Computed values

| Compound | Symmetry | Functional | σ_abs/V for a small spherical nanoparticle in water at λ = 400–700 nm [μm²/μm³] | σ_abs/V for a small spherical nanoparticle in water at λ = 700–1350 nm [μm²/μm³] |
|---|---|---|---|---|
| YPd2Au4 | I4/mmm, #139 | r2SCAN meta-GGA | 21 | 4.3 |